Crystal & Space group & System & observed & Theory & Remark & Result \\
\hline
Sc$_4$Sn$_2$CN & P$\bar{3}$m1 & - & - & PBEsol + SOC & - & superconducting temperature at other mu star (0.10) 0.00 K; superconducting temperature at other mu star (0.16) 0.00 K \\
BaLuCuFeO$_5$ & P4mm & - & - & r2SCAN+U and HSE06 & - & strongest infrared line 317 cm-1; strongest infrared line's intensity 2649 km/mol; total infrared intensity 6500 km/mol; highest polar longitudinal frequency 683 cm-1 \\
AgScTe$_2$ & P$\bar{3}$m1 & electrons & - & HSE06 + SOC & - & Seebeck coefficient at 300 K (doping 1e+18 per cm³) -548 μV/K; Seebeck coefficient at 300 K (doping 1e+19 per cm³) -351 μV/K; Seebeck coefficient at 300 K (doping 1e+20 per cm³) -170 μV/K; Seebeck coefficient at 300 K (doping 1e+21 per cm³) -56 μV/K \\
AgIrTeO$_6$ & P$\bar{3}$1c & - & - & DFT (r2SCAN) & - & energy of formation -0.78 eV per atom \\
BaZrGe$_2$O$_7$ & C2 & - & - & DFT (r2SCAN) & without LO-TO splitting & top optical phonon 864 cm⁻¹ \\
GaScBa$_2$Se$_5$ & Cmc2$_1$, #36 & at T = 300 K & - & r2SCAN+rVV10 & - & cubic forces at classical thermal displacements percent of harmonic 20; four phonon percent of heat carrying phonons scattering 7; tunnelling percent of conductivity 7 \\
Sc$_3$Mg$_4$Al & Immm & - & - & DFT (r2SCAN) & - & phonon energy below which half of the resistivity at 77 K lies 14 meV \\
Ti2S & Pnnm & - & resistivity = 300 μΩ cm (293 K) & DFT (PBEsol) & - & resistivity at 300 K (a) 110 μΩ cm; resistivity at 300 K (b) 98 μΩ cm; resistivity at 300 K (c) 60 μΩ cm \\
Ca$_2$B$_2$O$_5$ & P2$_1$/c & holes & - & HSE06 + SOC & - & Seebeck coefficient at 900 K (doping 1e+18 per cm³) 769 μV/K; Seebeck coefficient at 900 K (doping 1e+19 per cm³) 571 μV/K; Seebeck coefficient at 900 K (doping 1e+20 per cm³) 372 μV/K; Seebeck coefficient at 900 K (doping 1e+21 per cm³) 168 μV/K \\
Ti$_2$Sn & P6$_3$/mmc & 600 K & - & DFT (r2SCAN) & - & cubic forces at classical thermal displacements percent of harmonic 20; four phonon percent of heat carrying phonons scattering 12; tunnelling percent of conductivity 2 \\
TiGeTe$_4$ & Cmc2$_1$ & holes & - & r2SCAN + SOC & The undoped crystal's own electrons and holes change the coefficient by 10 μV/K or more up to 10¹⁸ per cm³ at 300 K, up to 10¹⁹ at 600 K and up to 10²⁰ at 900 K, and the second set's often at heavier doping and lower temperature too. Those values hang on the gap, and on giving electrons and holes the same relaxation time. r2SCAN usually makes a gap too narrow. HSE06 gives these bands a gap of 0.61 eV & highest power factor over relaxation time (300 K) 6.1 ×10¹⁰ W/(m K² s); highest power factor over relaxation time (600 K) 16 ×10¹⁰ W/(m K² s); highest power factor over relaxation time (900 K) 25 ×10¹⁰ W/(m K² s) \\
LiGe2N3 & Cmc21 & at 600 K & - & DFT (r2SCAN) & - & frequency below which heat is carried in 100 nm grains (50%) 125 cm-1; frequency below which heat is carried in 100 nm grains (90%) 269 cm-1 \\